DFT results

Ru(0001) (clean surface), C atom (bonded to 3 H and C) of intact adsorbed butanal, adsorbed at a surface density of 0.99 × 10¹⁴ per cm² by PBEsol ΔSCF on r2SCAN+rVV10 geometries (remark: not checked against measurements; the hole is probably overscreened in this small cell; a charge-transfer final state, so the main line may lie higher) → core-level C 1s binding-energy shift (relative to C bonded to 3 H and C in gaseous butanal, after adding the adsorbate-free surface's work function) -0.82 eV
wurtzite Al0.67Sc0.33N with P on 8.33% of the anion sites, stress-free, one quasi-random Al32Sc16P4N44 cell by HSE06 → piezoelectrically stiffened longitudinal sound velocity along the c axis 9.00 km/s
coincidence interface of Ru(0001) with Al-terminated α-Al2O3(0001), near-coincidence 3:1 cell, rotated through 30°, Al2O3 layer under -1.6% and -1.6% in-plane strain by RPBE (remark: not checked against measurements; an idealized interface; its electronic or magnetic state is unsure) → cleavage energy within the Ru, with the interfacial Ru layer remaining attached 5.11 J/m²
the gas-phase dissociation AlMe2(NSi2H6) → AlMe2 + NSi2H6 by ωB97M-V//ωB97X-D3(BJ) (remark: not checked against measurements) → ΔE_diss(0 K) 5.04 eV
Al (Fm-3m), substitutional-interstitial Cu-O pair (Cu on the Al site), supercell: 108 sites, separation: 2.17 Å, shared host neighbors: none, Al neighbors of O: 3 by PBEsol on rescaled r2SCAN geometries (remark: not checked against measurements; takes r2SCAN's k-mesh correction, which is too large for this functional) → binding energy of the complex (positive if association is favoured) -0.273 eV
TiSi2 (Fddd), C54 phase, b < a < c, uniaxial tension along [010], all other stress components relaxed by r2SCAN → true tensile stress at 15% strain 27.4 GPa, true tensile stress at 17.5% strain 28.4 GPa, true tensile stress at 20% strain 28.5 GPa, true tensile stress at 22.5% strain 27.6 GPa
rutile TiO2 codoped with 2 Sc_Ti and 2 Ta_Ti per 8 f.u., lowest arrangement found, stress-free, space group Imma, the ideal rutile cell's axes a ≤ b by r2SCAN+rVV10 (remark: not checked against measurements) → a-axis length 4.664 Å, unit-cell dimension b 4.664 Å, unit-cell edge length c 3.053 Å, cell volume per formula unit 33.20 Å³, largest departure of a unit-cell angle from 90° 0.8 degrees
molybdenite (MoS2) (P63/mmc), B substituting for S by r2SCAN+rVV10 → Bader charge on B for defect charge state q = -1 -0.34 e
rutile-phase TiO2 with 1 magnesium substituted for titanium and 1 interstitial magnesium for every 8 formula units, minimum-energy configuration among those tried, relaxed to σ = 0, SG P1, ideal rutile axes a ≤ b, one domain, 0 K, constant strain by r2SCAN+rVV10 with PBEsol's Born charges and ε∞ (remark: this method missed its lab check; undoped rutile TiO2 comes out much too soft) → c-axis relative permittivity between −1 and +1 MV/cm 61.5, polarization change ΔP from 0 to 1 MV/cm along the stiffer of the ±c directions 5.25 μC cm⁻², Wst at 1 MV/cm (along c, stiffer sense) 2.59 J/cm³, induced polarization at 1 MV/cm in the softer direction along the c axis 5.45 μC cm⁻², electrostatic energy density stored under a field of 1 MV/cm applied in the softer sense of the c axis 2.73 J/cm³
loss of Cl⁻ from AuCl2 on gas-phase electron attachment to leave neutral AuCl by B2GP-PLYP-D3(BJ)//ωB97X-D3(BJ) (remark: not checked against measurements) → thermochemical threshold at 0 K -1.06 eV
Mg-Ti co-doped wurtzite AlN with 25% Mg and 25% Ti on the cation sites, unstressed single-domain crystal, disorder represented by a single Al24Mg12Ti12N48 quasirandom cell by HSE06 (remark: not checked against measurements) → piezoelectric constant e33 2.01 C/m2, piezoelectric constant e31 -0.54 C/m2, piezoelectric constant e15 -0.18 C/m2, e31,eff of a substrate-clamped thin film -1.70 C/m2
Ti(OMe)4 adsorbed on bare NiSi(010), in the setting Pnma, whose b is the shortest axis, non-dissociative adsorption, θ = 0.89 nm⁻² by r2SCAN+rVV10 (remark: partly dissociated, with a bond stretched by over 18%; the thin slab distorts; the surface is metastable, as it has a lower form) → slab deformation energy 0.15 eV, E_def(adsorbate) 4.24 eV, interaction energy between the distorted adsorbate and distorted surface -8.00 eV, nonlocal dispersion contribution to the adsorption energy -0.86 eV